Calculated properties

BaSbO3 in #12 / PBEsol (remark: doubtful) / electron effective mass 0.27 m0
MgCd2Hg2Se5 in I-4m2 / rSCAN / electron effective mass 0.06 m0
BaSe2S in #113 / PBEsol / electron effective mass 0.40 m0
PtS2Cl2 in #12 / LDA / electron effective mass 0.97 m0
Sc2CuAgO4 in #12 / r²SCAN / electron effective mass 0.68 m0
ScAg3AsPO8 in #8 / PBEsol / electron effective mass 0.49 m0
Sn2NiF6 in #147, nanosheet, 2-layer / rVV10 / electron effective mass 2.69 m0
AgAu2VSe4 in P-42m / r²SCAN (remark: doubtful) / electron effective mass 1.67 m0
CdGa2GeN4 in #121 / vdW-DF2 / electron effective mass 0.07 m0
PbTiO3 in #11 / r²SCAN / electron effective mass 0.86 m0
LiBaInCl6 in #149 / BEEF-vdW / electron effective mass 0.75 m0
Ra2TlTaO6 in #225 / PBEsol / electron effective mass 0.34 m0
W2S3Te in #8 / r2SCAN+D3(BJ)-ATM+SOC / electron effective mass 0.51 m0
Y2VAsO8 in #119 / PBEsol / electron effective mass 2.13 m0
Mg2BrI3 in #6, nanosheet, 2-layer / HSEsol (remark: doubtful) / electron effective mass 0.40 m0
WMoS4 in #7, nanosheet, 1 monolayer / MS-PBEl / electron effective mass 0.38 m0
CaPb4S5 in #71 / SG4 / electron effective mass 0.24 m0
PtSn2Nb2S10 in Cm / HISS (remark: doubtful) / electron effective mass 0.70 m0
HfP2O6F2 in #164 / MS2 / electron effective mass 0.99 m0
Ca3Mg6SbP2As3 in #157 / HLE17 / electron effective mass 0.45 m0
MgPSe3 in R-3, sheet, 1 layer / rVV10 (remark: doubtful: two programs disagree under rVV10) / electron effective mass 0.42 m0
Ag3VSe4 in P-43m / SCAN+rVV10 (remark: doubtful) / electron effective mass 1.86 m0
Cd2BiSbO6 in #146 / r²SCAN / electron effective mass 0.74 m0
AlVO4 in Fd-3m / PBEsol / electron effective mass 2.73 m0
InGaV2O8 in #3 / r²SCAN / electron effective mass 2.20 m0
Rb2LiAlF6 in #164 / r2SCAN+SOC / electron effective mass 0.54 m0
In7GaSe5S3 in #6, nanosheet, 1 monolayer / r2SCAN+D3(BJ) / electron effective mass 0.22 m0
HfS2 in #166, nanosheet, 2-layer / rVV10 / electron effective mass 0.44 m0
BaSrSH2 in C2/m / WC / electron effective mass 0.70 m0
Pb2CdO2Cl2 in #12 / rev-vdW-DF2 / electron effective mass 0.51 m0
Be2MgZn5S8 in #38 / r²SCAN / electron effective mass 0.25 m0
GaTaO4 in #109 / HSE06 / electron effective mass 0.85 m0